## Σ5 (210)[001] symmetrical tilt grain boundary of CsCl-type NiAl with interstitial oxygen, 5.45 solute atoms per nm²
LAK + Landauer transport results
remark: the same calculation in r2SCAN missed its lab check on pure metals' clean boundaries; the solute changed the boundary's structure; may not be converged
specific resistance added to the clean boundary's: 0.746 fΩ m²
specific resistance: 1.60 fΩ m²
mean electron reflection probability: 61.8 %
Landauer conductance per area: 0.3870 ×10¹⁵ S/m²

## the Σ65 (740)[001] symmetric tilt grain boundary in fcc Al
PBEsol results
remark: the same calculation in r2SCAN missed its lab check
grain boundary energy: 0.569 J/m²

## amorphous SiO2 with 1.4 free OH per nm², etch step (*O)2SiF2 + HF(g) → (*O)SiF3 + *OH (HF breaking the Si-O back bond; once the site has reacted with 1 HF), at the Si that starts bonded to F at 1.58, F at 1.58, O at 1.59 and O at 1.60 Å, whose 1.60 Å bond breaks, 1.45 nm² cell
rev-vdW-DF2//r2SCAN+rVV10 results
remark: r2SCAN+rVV10 missed its lab check on barriers; one patch of a glass that a learned potential made; one site of one small amorphous model; the surface is metastable, as it has a lower form
activation barrier (from the adsorbed state): 0.89 eV
transition-state energy (relative to the separated reactants): 0.46 eV
reverse barrier: 0.79 eV

## amorphous multicomponent oxide with In, Ga and Zn cations in a mole ratio of 2:1:1, O atom (bonded to 2 In, 1 Ga and 1 Zn; 3.11 Å from the defect) at an O vacancy (charge +2; the missing O was bonded to 3 In and 1 Zn; nearest metals In at 2.1 Å, In at 2.4 Å, Zn at 2.5 Å, In at 2.8 Å and Zn at 3.1 Å)
HSE06 on r2SCAN geometries results
remark: such values missed their lab check; a learned potential made the glass; includes a lasting rearrangement of the glass; the sign means little, as η is near 1
quadrupole coupling C_Q of ¹⁷O: -2.30 MHz

## H-terminated Ge(110) (one H per surface Ge atom), etch step (*Ge)(*GeH)2GeH + HF(g) + HF(g) → (*Ge)(*GeH)2GeF + HF(g) + H2(g) (HF replacing H, with a second HF as the proton's relay), 1.36 nm² cell
HSE06-D3(BJ)//r2SCAN+rVV10 results
remark: its k-points omit Γ, so the gap may be too wide
theoretical gap of the thin slab with its surface states (before the step): 2.47 eV
highest occupied level of the slab (before the step, relative to vacuum): -5.15 eV
lowest unoccupied level of the slab (before the step, relative to vacuum): -2.68 eV
theoretical gap of the thin slab with its surface states (at the transition state): 2.12 eV
theoretical gap of the thin slab with its surface states (after the step, with any gaseous product gone): 2.48 eV
highest occupied level of the slab (after the step, with any gaseous product gone, relative to vacuum): -5.36 eV

## am-InGaZnO4, O atom (bonded to 2 In, 1 Ga and 1 Zn; 3.01 Å from the defect) at interstitial H (charge +1; as a hydroxyl; nearest metals Zn at 2.5 Å, Ga at 2.5 Å, In at 2.6 Å, Zn at 2.6 Å and In at 2.9 Å)
LAK on r2SCAN geometries results
remark: such values missed their lab check; a learned potential made the glass; includes a lasting rearrangement of the glass
quadrupole coupling C_Q of ¹⁷O: -2.34 MHz

## free pair of neutral chromium and silver atoms, lowest electronic state found
scalar-relativistic r2SCAN results
highest occupied orbital energy (1.2 Å apart): -4.25 eV
highest occupied orbital energy (1.3 Å apart): -4.01 eV
highest occupied orbital energy (1.4 Å apart): -3.98 eV
highest occupied orbital energy (1.5 Å apart): -3.94 eV
highest occupied orbital energy (1.6 Å apart): -3.89 eV
highest occupied orbital energy (1.8 Å apart): -3.87 eV

## Si at the (10-11)[1-210] symmetric tilt grain boundary in hcp Ru, one solute atom per 0.66 nm²
PBEsol results
remark: the same calculation in r2SCAN missed its lab check
segregation energy from a substitutional site in bulk Ru (negative if bound) (most stable site): -0.84 eV

## β-phase Si3N4(0001) covered by 6.0 OH and 6.0 NH per nm², reaction O-H* + Ru(PhEt)(Et-chd) → O-Ru(Et-chd)(PhEt·H)* (Ru(PhEt)(Et-chd) = (1-ethyl-1,4-cyclohexadiene)(ethylbenzene)ruthenium), 1.50 nm² cell
r2SCAN+rVV10 results
remark: the slab has a lower form
Bader charge of the reacting O atom at the transition state: -1.57 e
Bader charge of the reacting H atom at the transition state: 0.20 e
Bader charge of the reacting Ru atom at the transition state: 0.72 e
Bader charge of the reacting C atom at the transition state: -0.09 e

## gaseous GeCl3I, name: trichloroiodogermane
r2SCAN-D4//ωB97X-D3(BJ) results
remark: not checked against measurements; probably a little low, as the bonds to iodine come out too short
vertical electron affinity: 1.22 eV
anion vertical detachment energy: 3.41 eV

## GaN(0001) with co-adsorbed H on surrounding sites, reaction NH3(g) + CH3* → NH2* + CH4(g) (exchange with a surface group; the molecule's H atom bonds to the surface group's C atom, and the rest of the molecule stays on the surface) at a surface Ga atom, H on three top atoms in four, a neighbouring Ga bears H, 1.05 nm² cell
r2SCAN+rVV10 results
remark: not checked against measurements
adsorption energy before reaction (negative if bound): -1.97 eV
reaction energy (from the separated reactants to the separated products): -0.75 eV
reaction energy (from the separated reactants to the adsorbed products, before desorption): -0.69 eV

## P42/nmc HfO2 containing 6.25 cation% Si and non-compensating O vacancies on 3.12% of the O sublattice, stress-free, one quasi-random Hf30Si2O62 cell
PBEsol results
remark: not checked against measurements; the tetragonal cell is distorted, and is tetragonal only on average; the cell is held, and may deform if free
mean optical permittivity: 5.49

## cyclic adsorbate cyclo[C(C)CCHCHCHCH] on a Mo(110) slab
rev-vdW-DF2 results
remark: this method missed its lab check
formation energy (against CH4(g) and H2(g)): 6.01 eV

## monoclinic ZrO2 in P21/c, Te on O's site, charge 0, on the O site with 3 Zr at 2.05 to 2.16 Å, atom: Zr with 7 O at 2.04 to 2.37 Å and 1 Te at 3.37 Å, 3.4 Å from the defect
PBEsol ΔSCF on r2SCAN geometries results
remark: such values missed their lab check, which had only other elements
core-level Zr 3d binding-energy shift (relative to the perfect crystal): 0.13 eV

## gas-phase reaction RuF → Ru + F
ωB97M-V//PBE0-D3(BJ) results
remark: not checked against measurements; unsure, as CCSD(T) disagrees; spin-orbit coupling is treated only roughly
bond dissociation enthalpy at 298 K: 428.2 kJ/mol
Gibbs energy of reaction at 298 K and 1 bar: 397 kJ/mol
Gibbs energy of reaction at 500 K and 1 bar: 375 kJ/mol
Gibbs energy of reaction at 700 K and 1 bar: 353 kJ/mol

## elemental tantalum in Im-3m, random distribution of interstitial oxygen, 3.0 per 100 lattice sites
LDA on PBEsol geometries results
density of states at the Fermi level: 1.1 states/(eV atom)